{"compound": "polar orthorhombic (Pca21) Hf0.5Zr0.5O2 with Y on 12.5% of the cation sites, Ti on 6.25% of the cation sites and compensating vacancies on 3.12% of the O sites", "system": "stress-free, one quasi-random Hf13Zr13Y4Ti2O62 cell, uniform polarization reversal through the tetragonal structure", "method": "HSE06 on r2SCAN+rVV10 geometries", "remark": "not checked against measurements; the reversed state isn't stable", "ΔE‡ to reach the t phase [meV per formula unit]": 31.4}
{"compound": "Si(111) terminated with one Cl per outermost Si atom", "system": "etch step (*Si)2SiCl2 + Cl(g) → (*Si)SiCl3 + *Si• (Cl• breaking the Si-Si back bond; once the site has reacted with 1 Cl2), A = 1.15 nm² per surface cell", "method": "r2SCAN+rVV10", "remark": "not checked against measurements; an adsorbed atom starts beneath the surface; includes the strain of a crowded layer; without the halogen atom's spin-orbit coupling", "adsorption energy before reaction (negative if bound) [eV]": -0.31}
{"compound": "gaseous Sc(OMe)3⁻", "system": "doublet, anion of: trimethoxoscandium", "method": "ωB97X-D3(BJ)", "Hirshfeld atomic charge of Sc [e]": 0.19, "Hirshfeld partial charge of each methoxide ligand [e]": -0.40, "unpaired spin population on scandium from Hirshfeld analysis": 0.92, "Hirshfeld spin on each OCH3 ligand": 0.03}
{"compound": "h-boron nitride", "space_group": "P6₃/mmc", "system": "pair made of a hydrogen interstitial defect and a hydrogen interstitial defect, at the measured lattice, charge -1, spin 1/2, about C2h symmetry, nucleus: N with 3 B at 1.44 to 1.45 Å, 3.49 Å from the atom with the most spin, mean of 2 alike", "method": "HSE06", "remark": "this charge is never the stable one", "¹⁴N principal hyperfine coupling constant (smallest in magnitude) [MHz]": -0.09, "principal component of A(¹⁴N) with the second-largest magnitude [MHz]": -0.30, "largest-magnitude principal value of the ¹⁴N hyperfine tensor [MHz]": 0.56, "core-polarization contribution to the ¹⁴N isotropic hyperfine coupling constant [MHz]": -0.27}
{"compound": "a-InGaZnO (In:Ga:Zn = 4:2:3)", "system": "O atom (neighbours Ga at 1.80 Å (which has 3 O), Zn at 1.97 Å (4 O), In at 2.05 Å (5 O); 2.92 Å from the defect) at an O vacancy (charge +1; the missing O was bonded to 1 In, 1 Ga and 2 Zn; nearest metals Ga at 1.7 Å, Zn at 2.1 Å, Zn at 2.2 Å, In at 2.4 Å and Zn at 3.5 Å)", "method": "HSE06 on r2SCAN geometries", "remark": "not checked against measurements; a learned potential made the glass; this form is never the stable one in HSE06", "¹⁷O isotropic hfcc [MHz]": -44.5, "principal ¹⁷O HFCC (smallest in magnitude) [MHz]": -34.9, "intermediate-magnitude principal component of the oxygen-17 hyperfine interaction [MHz]": -35.1, "largest-magnitude principal component of the oxygen-17 hyperfine interaction [MHz]": -63.4}
{"compound": "surface reaction TiF* + H* → Ti* + HF* on the Al-terminated Al₃Ti(110) surface", "method": "rev-vdW-DF2", "remark": "this method puts whole depositions too far uphill", "surface reaction energy ΔE, each adsorbate in its own cell [eV]": 2.24}
{"compound": "one fluorine atom introduced into the amorphous Ta₃₆Si₁₄N₅₀ structure", "system": "ensemble average over cells, no zero-point contribution", "method": "PBEsol on rescaled r2SCAN geometries", "remark": "not checked against measurements; a cell of the glass isn't fully settled; for H in metallic glasses such barriers are mostly above the measured ones; a learned potential made the glass", "per-atom activation energy of the permeation coefficient with F₂ gas as the reference state [eV]": -1.37, "diffusion activation energy [eV]": 2.38}
{"compound": "Cu on the Si site at the (112)[11̄0] symmetric tilt grain boundary in C11b WSi₂", "system": "0.82 nm² per solute atom", "method": "RPBE", "remark": "not checked against measurements", "lowest segregation energy, referenced to a substitutional site in bulk WSi₂ (negative values favour segregation) [eV]": -0.37}
{"compound": "Al_4 on clean Ge(100)-p(2×2) with buckled dimers", "system": "putative global minimum, unreacted with the surface", "method": "rev-vdW-DF2", "remark": "the same calculation in r2SCAN+rVV10 missed its lab check", "energy gain per atom on clustering of isolated adatoms (positive if clustering is favourable) [eV]": 0.48, "excess energy per atom relative to the bulk metal [eV]": 0.23, "cohesive energy per atom of the adsorbed cluster, including its bonding to the surface, vs. free atoms (positive = bound) [eV]": 3.11, "energy to split into supported clusters of 2 and 2 atoms [eV]": -0.57}
{"compound": "amorphous Al₂O₃ with 7.2×10¹⁴ OH/cm²", "system": "reaction O-H* + MoCp2H2 → O-MoH2(C5H5)* + CpH (MoCp2H2 = bis(cyclopentadienyl)dihydridomolybdenum) at a full inhibitor layer of (dimethylamino)trimethylsilane (bound by SiMe3(NMe2) + H* → SiC3H9* + C2H7N; 2.7 per nm²), less one molecule per cell,, cell footprint 1.11 nm², gas pressure set to 10 Pa", "method": "transition-state theory on rev-vdW-DF2//r2SCAN+rVV10", "remark": "not checked against measurements; one patch of a glass that a learned potential made; the slab has a lower form; with estimated vibrations", "log10 of the net turnover frequency in s⁻¹ at 150 °C, neglecting competing reactions": -17.9, "log10 of the net turnover frequency in s⁻¹ at 250 °C, neglecting competing reactions": -14.6, "log10 of the net turnover frequency in s⁻¹ at 350 °C, neglecting competing reactions": -12.4}
{"compound": "α-cristobalite SiO2(101) with 4.9 single silanols per nm²", "system": "reaction O-Hf(NEt2)3* + H2O + H2O → O-Hf(NEt2)2(OH)* + HNEt2 + H2O (co-reactant's ligand exchange; following O-H* + Hf(NEt2)4 → O-Hf(NEt2)3* + HNEt2; the grafted Hf is bonded to one O and one OH of the surface), 1.63 nm² cell", "method": "HSE06-D3(BJ)//r2SCAN+rVV10", "remark": "r2SCAN+rVV10 missed its lab check on barriers; a barrierless path may exist; a higher saddle may lie on the way; a lower path may exist; other bonds change too", "E_a,rev (from adsorbed products) [eV]": 1.42, "overall energy barrier including desorption (largest rise from any state to a later one) [eV]": 0.72}
{"compound": "e + CH₂NH₂ → CH₂ + NH₂+ + 2e (dissociative ionization, gas phase)", "system": "parent molecule: aminomethyl radical", "method": "B2GP-PLYP-D3(BJ)//ωB97X-D3(BJ)", "remark": "not checked against measurements", "reaction threshold energy from thermochemistry at 0 K [eV]": 15.38}
{"compound": "appearance of Cl⁺ from gaseous HfClBr₃ under electron impact (co-products: HfBr₃ + 2 e⁻)", "method": "CCSD(T)//ωB97X-D3(BJ)", "remark": "not checked against measurements", "reaction threshold energy from thermochemistry at 0 K [eV]": 18.09}
{"compound": "gaseous TeCl4", "system": "name: tellurium tetrachloride", "method": "ωB97M-V//ωB97X-D3(BJ)", "adiabatic electron affinity (AEA) [eV]": 3.30}
{"compound": "diffusion of the Sc vacancy along the Σ11 (113)[1-10] symmetric tilt grain boundary in L12 Al3Sc", "method": "r2SCAN", "remark": "not checked against measurements", "[11̄0] migration barrier [eV]": 2.87, "[332̄] migration barrier [eV]": 4.71, "lowest-direction migration energy relative to bulk [eV]": -1.00, "migration barrier in the easiest direction minus the bulk's, plus the segregation energy [eV]": -1.64}
{"compound": "gas-phase dissociation Ni(EtCp)2⁺ → Ni(EtCp)⁺ + EtCp", "method": "ωB97M-V//ωB97X-D3(BJ)", "remark": "not checked against measurements; a ground state's spin is unsure", "ΔE_diss(0 K) [eV]": 3.89}
{"compound": "amorphous In-Ga-O with In:Ga = 1:5", "system": "O atom (bonded to 3 Ga; 2.92 Å from the defect) at an O vacancy (charge +2; the missing O was bonded to 3 Ga; nearest metals Ga at 2.0 Å, Ga at 2.2 Å, Ga at 2.3 Å, Ga at 3.2 Å and Ga at 3.9 Å)", "method": "LAK on r2SCAN geometries", "remark": "such values missed their lab check; a learned potential made the glass", "¹⁷O NMR quadrupolar coupling parameter C_Q [MHz]": 5.25}
{"compound": "gaseous AlCl2(dmae)", "system": "name: dichloro(2-dimethylaminoethoxo)aluminium", "method": "ωB97M-V//ωB97X-D3(BJ)", "remark": "not checked against measurements; the ion is at best metastable; a dipole-bound anion wouldn't show in this basis", "adiabatic electron affinity (AEA) [eV]": -0.54}
{"compound": "pristine β-Ga₂O₃(010)", "system": "Si atom (in C3H9Si; bonded to 3 C, and to O of the surface) of the adsorbed product of the step SiMe3(NMe2) → SiMe3* + NMe2*, at a coverage of 0.73/nm²", "method": "HSE06 ΔSCF on r2SCAN+rVV10 geometries", "remark": "its lab check passed, but had no case like this; the surface is metastable, as it has a lower form; the product may have lower forms", "Si 2p3/2 binding energy (referenced to the vacuum level of the adsorbate-free surface, calibrated to one measured line) [eV]": 106.96}
{"compound": "reaction of H₂O₂ with Si(OH)₂F–OSiH₃ (model compound for SiO₂) in water that cleaves the Si–O linkage but not the reagent's O–O bond", "system": "3 added explicit waters, c(etchant) = 1 mol/L, along the associative path", "method": "r2SCAN-D4/SMD//B3LYP-D4", "remark": "this method missed its lab check", "ΔG of the reactant complex vs. separated reactants (25 °C) [kJ/mol]": 10.3, "free-energy difference at 25 °C (first intermediate, an adduct, minus separated reactants) [kJ/mol]": 44.6, "Gibbs free energy change from the isolated reactants to the second transition state (hydrogen transfer) at 25 °C [kJ/mol]": 63.2, "G_rel of intermediate 2 (adduct, 25 °C, reference: reactants at infinite separation) [kJ/mol]": 64.8, "free energy at 25 °C of the third activated complex (cleavage of the Si-O bond) with the separated reactants taken as zero [kJ/mol]": 70.4, "G(product complex) − G(separated reactants) at 25 °C [kJ/mol]": 37.9}
{"compound": "surface reaction SiClN(C(CH₃)(NCH(CH₃)₂))(CH(CH₃)₂)(ads) → iPr-amd(ads) + SiCl(ads) on CoSi₂(111) with Si termination", "system": "iPr-amd: N,N'-diisopropylacetamidinate", "method": "rev-vdW-DF2", "remark": "this method missed its lab check", "forward barrier E_a,fwd, referenced to the adsorbed reactant [eV]": 1.22}
{"compound": "a free-standing (001) film of 6 cation layers cut from polar orthorhombic (Pca21) ZrO2", "system": "polar axis c, 1×2 cell, with 2 × (OH⁻ added on the positive face and H⁺ added on the negative face), doped with 2 N for O and 1 O vacancy per 53 Å² cell, dopants in the outermost cation layer at the polarization's negative face", "method": "r2SCAN on r2SCAN+rVV10 geometries", "remark": "not checked against measurements; sensitive to the arrangement of H", "dopant-induced shift in the vacuum-level step ΔE_vac (P+ surface minus P− surface) [eV]": -1.08}
{"compound": "Al3Ni", "space_group": "Pnma", "system": "interstitial C", "method": "PBEsol", "remark": "not checked against measurements", "ΔE_f relative to the most stable C site (Al-rich limit set by E_f = 0 for a native defect) [eV]": 0.41, "ΔE_f relative to the most stable C site (Ni-rich limit set by E_f = 0 for a native defect) [eV]": 0.00, "relative formation energy of C (most stable site = 0) at chemical potentials midway between the two limits [eV]": 0.00}
{"compound": "amorphous In-Zn-O with In:Zn = 1:3", "system": "In atom (bonded to 5 O; 3.70 Å from the defect) at an O vacancy holding one H (charge -1; as H on metal; the missing O was bonded to 1 In and 3 Zn; nearest metals Zn at 1.5 Å, Zn at 2.0 Å, Zn at 2.1 Å, In at 2.1 Å and In at 3.5 Å)", "method": "r2SCAN", "remark": "not checked against measurements; a learned potential made the glass; it may ionize in a larger cell; metals trap two of the electrons, and in HSE06 such forms are almost never as stable as charge +1; without the cell's charged background, about 0.2 eV higher per unit of positive charge; with the core hole its sign may differ", "ΔE_B(In 1s, initial state) with respect to the pristine-film In average [eV]": 0.28, "initial-state ΔBE(In 1s) vs. the same atom without the defect [eV]": -0.15}